| compound | symmetry | system | functional | remark | result |
|---|---|---|---|---|---|
| Sn2HfTe6 | C2/m | on the lattice of Sn2TiTe6 | r2SCAN+rVV10 | - | lowest zone-center optical phonon frequency (negative if imaginary) 23.92 cm-1 |
| monoclinic YCuIn | C2/m, monoclinic | - | HSEsol | - | density of states within about 0.2 eV of the Fermi energy 0.422 states/eV per atom |
| tetragonal RbLiCaSe2 | I-4m2, tetragonal | - | PET-OMAD-S (machine-learned potential) | - | lowest zone-center optical phonon frequency (negative if imaginary) 30.36 cm-1 |
| monoclinic CdZn3Se3Te | Cm, monoclinic | +3% uniaxial strain along [001] | DFT-HSE06 | - | theoretical direct gap Eg,dir 1.160 eV; strain energy per atom 4.279 meV atom⁻¹; tension-positive uniaxial stress 1.770 GPa |
| orthorhombic Pb3SiGe4 | Amm2, orthorhombic | - | DFT-r2SCAN | - | density of states within about 0.2 eV of the Fermi energy 0.144 states/eV per atom |
| Pb3SnSe4 | R-3m | - | GFN1-xTB (tight binding) | - | average volume per atom 25.0 Å³/atom |
| tetragonal Ta2WNi | P4/mmm, tetragonal | - | EAM (force field) | - | second-order elastic constant C44 95.70 GPa; polycrystalline Poisson's ratio ν (Hill average) 0.319; longitudinal wave velocity of the polycrystalline aggregate 4.136 km/s; transverse sound velocity vt of the polycrystalline aggregate 2.132 km/s; θD^el 285.1 K |
| monoclinic Ta3Nb3As3Sb2P | C2, monoclinic | - | DFT-r2SCAN | - | distance from niobium to the closest atom in its first coordination shell 2.597 Å; longest Nb bond length in the first coordination shell 2.744 Å |
| body-centered cubic aluminum | - | - | DFT-r2SCAN | doubtful | average Fermi velocity 16.40 10⁵ m/s |
| tetragonal InAsO4 (indium arsenate) | I41/amd, tetragonal | - | MS2 | - | harmonic mean of the directional hole effective masses 3.037 m_e |
| rhombohedral W2Nb5 | R-3m, rhombohedral | on the lattice of Ta2Nb5 | DFT-PBEsol | - | density of states within about 0.2 eV of the Fermi energy 1.096 states/eV per atom |
| cubic Cs2MgPbCl6 | Fm-3m, cubic | - | DFT-PBEsol | without LO-TO splitting | maximum zone-center phonon frequency (no LO-TO splitting) 277 cm-1 |
| orthorhombic TlHBr | Immm, orthorhombic | - | DFT-PBEsol | - | formation energy from the elements -0.57 eV atom⁻¹ |
| cubic MnFePtGa | F-43m, cubic | on the lattice of MnFeNiGa | DFT-PBEsol | without LO-TO splitting | maximum zone-center phonon frequency (no LO-TO splitting) 295 cm-1 |
| triclinic RbSnAlF6 | P1, triclinic | - | DFT-r2SCAN | - | electron effective mass m* 1.07 m_e |
| tetragonal La4P3Se | I4/mmm, tetragonal | on the lattice of Y4P3Se | DFT-HSE06 | - | theoretical band gap 0.00 eV |
| trigonal AuSnSb | P3m1, trigonal | at 6 GPa | DFT-HSE06 | - | lowest zone-center optical phonon frequency (negative if imaginary) 107.9 cm-1 |
| cubic Ba2LuPO6 | Fm-3m, cubic | -0.8% biaxial strain in the (001) plane | HISS+SOC | without LO-TO splitting | maximum zone-center phonon frequency (no LO-TO splitting) 824 cm-1 |
| ZnCdSi2As4 | I-4 | - | DD-PBE0 | - | theoretical direct gap Eg,dir 1.337 eV |
| Cd2SiS4 | I-42m | on the lattice of Hg2SiS4 | r2SCAN+SOC | - | theoretical direct gap Eg,dir 3.048 eV |
| TaW2Ru | C2/m | - | DFT-PBEsol | - | density of states within about 0.2 eV of the Fermi energy 0.735 states/eV per atom; average Fermi velocity 4.871 10⁵ m/s; Voigt–Reuss–Hill shear modulus 126.0 GPa; Young's modulus E in the Hill approximation 330.7 GPa; isotropically averaged Drude plasma energy 6.276 eV; product of resistivity and electron mean free path, averaged over directions 7.572 10⁻¹⁶ Ω m² |
| Ga5PAs3Sb | R3m | - | GFN1-xTB (tight binding) | - | lowest zone-center optical phonon frequency (negative if imaginary) 22.50 cm-1 |
| trigonal MgYNi2Si2 | P-3m1, trigonal | - | MS-PBEl | doubtful: it includes the strain energy of another functional's geometry | formation energy from the elements -0.59 eV atom⁻¹ |
| rhombohedral AlBAs2 | R3m, rhombohedral | at 5 GPa | DFT-PBEsol | - | average volume per atom 17.1 Å³/atom |
| tetragonal Zr4Al | I4/m, tetragonal | - | DFT-r2SCAN | - | lattice constant a 7.086 Å; unit-cell parameter c 4.317 Å; crystallographic density Dx 6.004 g/cc; mean distance to the closest neighbouring atom 3.031 Å |
| monoclinic Rb2NaLiZn2O4 | Cm, monoclinic | - | DFT-r2SCAN | - | electron effective mass m* 0.34 m_e |
| cubic Cs2NaRhCl6 | Fm-3m, cubic | - | vdW-DF-C09 | - | theoretical direct gap Eg,dir 1.238 eV |
| cubic IrRhCdAl | F-43m, cubic | - | DFT-r2SCAN | - | crystallographic density Dx 12.12 g/cc; mean distance to the closest neighbouring atom 2.684 Å; lattice constant a 6.198 Å; mean Al-site bond distance (CN = 8) 2.684 Å |
| orthorhombic GaAlPBi | Pmm2, orthorhombic | - | DFT (LDA) | - | lowest zone-center optical phonon frequency (negative if imaginary) 56.53 cm-1 |
| orthorhombic Fe2Pt | Cmmm, orthorhombic | on the lattice of Fe2Co | DFT-r2SCAN | - | density of states within about 0.2 eV of the Fermi energy 0.770 states/eV per atom; spin polarization around the Fermi energy -71.75 %; largest local spin magnetic moment μ_spin 2.971 Bohr magnetons |
| orthorhombic Ta3Co5 | Cmmm, orthorhombic | - | TM | - | density of states within about 0.4 eV of the Fermi energy 0.919 states/eV per atom |
| monoclinic Ca4Si2Se7S | Pm, monoclinic | -0.8% biaxial strain in the (100) plane | DFT-r2SCAN | - | strain energy per atom 0.664 meV atom⁻¹; average in-plane stress (tensile positive) -0.526 GPa |